Calculated properties

monoclinic Ta2Te4O13 in #7 | r2SCAN | formation enthalpy: -1.81 eV atom⁻¹
monoclinic BaSb3 in #12 | r2SCAN | formation enthalpy: -0.69 eV atom⁻¹
orthorhombic ScGa2 in #74 | r2SCAN | formation enthalpy: -0.62 eV atom⁻¹
infinite-layer SrFeO2 in #123 | r2SCAN+U | formation enthalpy: -2.31 eV atom⁻¹
orthorhombic CrOF in #31 | r2SCAN+U | formation enthalpy: -2.59 eV atom⁻¹
Ag2CdSiS4 in I-42m | r2SCAN | formation enthalpy: -0.56 eV atom⁻¹
FeB2O4 in P-1 | r2SCAN+U | formation enthalpy: -2.33 eV atom⁻¹
orthorhombic PrScO3 | r2SCAN+rVV10 | formation enthalpy: -3.85 eV atom⁻¹
BiTiNbO6 in Pna21 | r2SCAN | formation enthalpy: -2.63 eV atom⁻¹
monoclinic SiTeS in #14 | r2SCAN+D4 | formation enthalpy: -0.40 eV atom⁻¹
orthorhombic HfZrB4 in #47 | r2SCAN | formation enthalpy: -1.07 eV atom⁻¹
orthorhombic Zr4AlN2 in #63 | r2SCAN | formation enthalpy: -1.26 eV atom⁻¹
monoclinic Y5BS4 in #12 | r2SCAN | formation enthalpy: -1.97 eV atom⁻¹
monoclinic B4C in #8 | r2SCAN | formation enthalpy: -0.13 eV atom⁻¹ [experimental value: B4C (R-3m): formation enthalpy -72 kJ/mol]
La4Ti3O12 in R-3 | HSEsol | formation enthalpy: -3.59 eV atom⁻¹
rhombohedral Nb2Zn3Al in #166 | r2SCAN | formation enthalpy: -0.32 eV atom⁻¹